DFT (r2SCAN) predicts that orthorhombic Sr2Rh5As4 [Fmmm, No. 69] has an interband ε2 (3 eV) of 11 and an interband ε2 (5 eV) of 5.1.

DFT (r2SCAN) gives orthorhombic Ta3Mo2Rh [Cmmm, No. 65] an interband ε2 (0.5 eV) of 64, an interband ε2 (0.75 eV) of 46, an interband ε2 (1 eV) of 43, an interband ε2 (1.25 eV) of 42, an interband ε2 (1.5 eV) of 41 and an interband ε2 (2 eV) of 38.

DFT (r2SCAN) predicts that Mg3Au2Ga [Immm] has an interband ε2 (0.5 eV) of 64, an interband ε2 (0.75 eV) of 39, an interband ε2 (1 eV) of 33, an interband ε2 (1.25 eV) of 31, an interband ε2 (1.5 eV) of 30 and an interband ε2 (2 eV) of 18.

r2SCAN+rVV10 predicts that monoclinic Cs2Pb2PaS6 [C2/m, No. 12] has an interband ε2 (0.5 eV) of 3.9, an interband ε2 (0.75 eV) of 0.83, an interband ε2 (1 eV) of 1.9, an interband ε2 (1.25 eV) of 1.4, an interband ε2 (1.5 eV) of 1.0 and an interband ε2 (2 eV) of 0.40.

DFT (r2SCAN) gives hexagonal La2PdCuSi2 [P-6m2, No. 187] an interband ε2 (3 eV) of 11 and an interband ε2 (5 eV) of 8.1.

DFT (r2SCAN) predicts that monoclinic LaAu2Sn3 [C2/m, No. 12] has an interband ε2 (0.5 eV) of 79, an interband ε2 (0.75 eV) of 53, an interband ε2 (1 eV) of 45, an interband ε2 (1.25 eV) of 43, an interband ε2 (1.5 eV) of 37 and an interband ε2 (2 eV) of 23.

r2SCAN+rVV10 gives rhombohedral BaIn2As2 [R-3m, No. 166] an interband ε2 (3 eV) of 19 and an interband ε2 (5 eV) of 11.

DFT (r2SCAN) gives tetragonal CaRhPtSi2 [I-4m2, No. 119] an interband ε2 (0.5 eV) of 39, an interband ε2 (0.75 eV) of 42, an interband ε2 (1 eV) of 37, an interband ε2 (1.25 eV) of 23, an interband ε2 (1.5 eV) of 21 and an interband ε2 (2 eV) of 14.

DFT (r2SCAN) predicts that tetragonal TaIr2Zn [I4/mmm, No. 139] has an interband ε2 (3 eV) of 25 and an interband ε2 (5 eV) of 14.

DFT (r2SCAN) gives PdCu2Al4 [I4/mmm] an interband ε2 (0.5 eV) of 37, an interband ε2 (0.75 eV) of 16, an interband ε2 (1 eV) of 17, an interband ε2 (1.25 eV) of 16, an interband ε2 (1.5 eV) of 14 and an interband ε2 (2 eV) of 28.

DFT (r2SCAN) gives tetragonal RhGa4Al [I4/mcm, No. 140] an interband ε2 (0.5 eV) of 61, an interband ε2 (0.75 eV) of 45, an interband ε2 (1 eV) of 28, an interband ε2 (1.25 eV) of 22, an interband ε2 (1.5 eV) of 23 and an interband ε2 (2 eV) of 26.

DFT (r2SCAN) predicts that rhombohedral LaAu12Al6 [R-3m, No. 166] has an interband ε2 (0.5 eV) of 143, an interband ε2 (0.75 eV) of 101, an interband ε2 (1 eV) of 67, an interband ε2 (1.25 eV) of 44, an interband ε2 (1.5 eV) of 29 and an interband ε2 (2 eV) of 18.

DFT (r2SCAN) predicts that tetragonal NbPd12Cu3 [P4/mmm, No. 123] has an interband ε2 (0.5 eV) of 105, an interband ε2 (0.75 eV) of 111, an interband ε2 (1 eV) of 63, an interband ε2 (1.25 eV) of 40, an interband ε2 (1.5 eV) of 35 and an interband ε2 (2 eV) of 20.

r2SCAN+rVV10 gives trigonal LaIrI [P-3m1, No. 164] an interband ε2 (0.5 eV) of 0.00, an interband ε2 (0.75 eV) of 2.2, an interband ε2 (1 eV) of 11, an interband ε2 (1.25 eV) of 15, an interband ε2 (1.5 eV) of 10 and an interband ε2 (2 eV) of 8.4.

DFT (r2SCAN) gives rhombohedral DyNi12B6 [R-3m, No. 166] an interband ε2 (3 eV) of 9.6 and an interband ε2 (5 eV) of 8.6.

DFT (r2SCAN) gives hexagonal Hf6ZnBi2 [P-62m, No. 189] an interband ε2 (3 eV) of 14 and an interband ε2 (5 eV) of 10.

DFT (r2SCAN) predicts that monoclinic SrZnC [C2/m, No. 12] has an interband ε2 (3 eV) of 3.3 and an interband ε2 (5 eV) of 3.8.

DFT (r2SCAN) gives hexagonal LuCuAl [P-62m, No. 189] an interband ε2 (0.5 eV) of 48, an interband ε2 (0.75 eV) of 40, an interband ε2 (1 eV) of 29, an interband ε2 (1.25 eV) of 23, an interband ε2 (1.5 eV) of 23 and an interband ε2 (2 eV) of 17.

DFT (r2SCAN) predicts that orthorhombic MgAg2Ga3 [Cmmm, No. 65] has an interband ε2 (0.5 eV) of 142, an interband ε2 (0.75 eV) of 106, an interband ε2 (1 eV) of 51, an interband ε2 (1.25 eV) of 39, an interband ε2 (1.5 eV) of 33 and an interband ε2 (2 eV) of 14.

DFT (r2SCAN) predicts that rhombohedral SrCa2Ag2Sn2 [R-3m, No. 166] has an interband ε2 (0.5 eV) of 0.88, an interband ε2 (0.75 eV) of 0.06, an interband ε2 (1 eV) of 3.8, an interband ε2 (1.25 eV) of 9.6, an interband ε2 (1.5 eV) of 7.6 and an interband ε2 (2 eV) of 23.

DFT (r2SCAN) predicts that orthorhombic ScMnNi [Imma, No. 74] has an interband ε2 (3 eV) of 14 and an interband ε2 (5 eV) of 6.9.

DFT (r2SCAN) predicts that tetragonal Pd2In2Bi [P4/mbm, No. 127] has an interband ε2 (0.5 eV) of 60, an interband ε2 (0.75 eV) of 55, an interband ε2 (1 eV) of 51, an interband ε2 (1.25 eV) of 54, an interband ε2 (1.5 eV) of 33 and an interband ε2 (2 eV) of 23.

DFT (r2SCAN) gives tetragonal CuAg2Zn [P4mm, No. 99] an interband ε2 (3 eV) of 3.2 and an interband ε2 (5 eV) of 4.0.

DFT (r2SCAN) predicts that TiCoRuZn [F-43m] has an interband ε2 (3 eV) of 28 and an interband ε2 (5 eV) of 7.6.